Simulation summary

We ran HSE06@PBE on Mg3HgO4 (Cmmm) and found that its calculated electronic band gap is 2.1 eV.

We ran HSE06@PBE on Br4CaSr (P4/nmm, no. 129) and found that its calculated lowest direct band-gap energy E_dir is 4.640 eV.

We ran DFT-PBEsol on CaSr (Pm-3m, no. 221) and found that its density is 2.332 g/cm³, its mean nearest-neighbour distance is 3.894 Å, its unit cell dimension a is 4.497 Å and its minimum nearest-neighbour distance for Ca is 3.894 Å.

When N4TaW3 (Pmm2, no. 25) is calculated with SevenNet-0 (machine-learned potential), the min. optical phonon freq. at Γ (imag. as negative) is -32.87 cm⁻¹.

When MgTi (R-3m, no. 166) is calculated with DFT (LDA), the min. optical phonon freq. at Γ (imag. as negative) is 119.2 cm⁻¹.

We ran LDA (VWN) on a sheet of YCl3 (-1.5% biaxial strain in its plane) and found that its calculated electronic band gap is 4.8 eV.

We ran DFT-PBEsol on CdPSbSn (R3m, no. 160) (at 4 gigapascals) and found that its electronic density of states near the Fermi level (within about 0.2 eV) is 0.374 states/eV per atom.

When Ce2InO6Ru (P4/mmm, no. 123) is calculated with DFT (LDA) (remark: doubtful), the magnetization M is 0.1 μB per atom.